gaseous MnBr(CO)5, name: bromopentacarbonylmanganese by binary-encounter-Bethe (BEB) theory on Hartree-Fock orbitals with an ωB97M-V threshold (remark: not checked against measurements; its ionization threshold is unsure; Hartree-Fock's electronic state may differ from DFT's) → total electron-impact ionization cross section at 70 eV 18.9 Å², total electron-impact ionization cross section at 100 eV 19.3 Å², total electron-impact ionization cross section at 200 eV 16.5 Å², total electron-impact ionization cross section at 500 eV 10.3 Å², total electron-impact ionization cross section at 1000 eV 6.45 Å²
the gas-phase ion-pair formation e⁻ + CFClI2 → CFI2⁺ + Cl⁻ + e⁻ by PBE0-D3(BJ)//ωB97X-D3(BJ) (remark: not checked against measurements) → E$_{th}$ (thermochemical, 0 K) 7.21 eV
CCN adsorbed on the Si-terminated Mo$_{3}$Si(110) surface by rev-vdW-DF2 → total net Bader charge summed over the adsorbate atoms -1.88 e, work function change upon adsorption at one adsorbate per 1.35 nm² 0.21 eV, harmonic ν$_{max}$ of the adsorbate 1860 cm^-1
the gas-phase dissociative ionization e⁻ + SnOBr2 → SnBr2 + O⁺ + 2 e⁻ by CCSD(T)//ωB97X-D3(BJ) (remark: not checked against measurements) → E$_{th}$ (thermochemical, 0 K) 16.00 eV
zinc blende ZnO with Ca on 25% of the cation sites, stress-free, one quasi-random Zn36Ca12O48 cell by LDA (remark: not checked against measurements) → energy difference from the wurtzite phase, E − E$_{wurtzite}$ 41.1 meV per formula unit
SiMe2(NMe2)2 adsorbed on β-Si3N4(0001) with 6.0 F and 6.0 NH per nm², intact molecule, surface coverage 0.67 nm^-2 by r2SCAN+rVV10 (remark: not checked against measurements) → E$_{ads}$ (negative for stable adsorption) -0.53 eV
outward H diffusion at NiSi$_{2}$(111) (Si-terminated), absorbed H (up to 2.58 Å deep) to adsorbed, each in its lowest-energy site, 2.0 atoms/nm², over-barrier hopping only by RPBE + harmonic transition-state theory on rescaled rev-vdW-DF2 geometries and vibrations (remark: not checked against measurements) → log10 of the rate coefficient in 1/s at 200 °C 10.7, log10 of the rate coefficient in 1/s at 300 °C 11.1, log10 of the rate coefficient in 1/s at 400 °C 11.5
Ag in place of one Ni atom in the top plane of the Ni-terminated δ-Ni2Si(100) surface, axes b < a < c by rev-vdW-DF2 (remark: this method missed its lab check on pure metals; the clean slab may be magnetic) → E$_{f}$(Ag_Ni) vs. solid Ag and FM bulk Ni 0.34 eV
amorphous InZnO_x (In/Zn = 1/3), O atom (bonded to 4 Zn; 3.61 Å from the defect) at interstitial H (charge -1; as a hydroxyl; nearest metals Zn at 2.2 Å, Zn at 2.3 Å, Zn at 2.4 Å, Zn at 2.6 Å and In at 2.8 Å) by HSE06 on r2SCAN geometries (remark: such values missed their lab check; a learned potential made the glass; it may ionize in a larger cell; metals trap two of the electrons, and in HSE06 such forms are almost never as stable as charge +1) → C_Q (e²qQ/h) of ¹⁷O 2.07 MHz
fluorinated rutile SnO$_{2}$(110) with 4.7 terminal F/nm² and 4.7 bridging F/nm², plus 1.6 adsorbed HF/nm², 1.29 nm² supercell by HSE06//r2SCAN+rVV10 (remark: sensitive to the slab's thickness) → surface-modification-induced change in vacuum level relative to the electrostatic potential at the slab center -0.01 eV
gas-phase dissociative ionization e⁻ + AlHEt2 → AlEt2⁺ + H + 2 e⁻ by ωB97M-V//ωB97X-D3(BJ) (remark: not checked against measurements) → E$_{th}$ (thermochemical, 0 K) 9.57 eV
single aluminum atom on the (100) face of copper by transition-state theory on RPBE with r2SCAN+rVV10's prefactor (remark: the same calculation in r2SCAN+rVV10 missed its lab check on barriers; the prefactor is assumed, and may be tenfold off) → per-path rate constant for adatom exchange with a surface atom at 25 °C 1100 s⁻¹, per-path rate constant for adatom exchange with a surface atom at 100 °C 100000 s⁻¹, per-path rate constant for adatom exchange with a surface atom at 250 °C 1.7e+07 s⁻¹, per-path rate constant for adatom exchange with a surface atom at 400 °C 3e+08 s⁻¹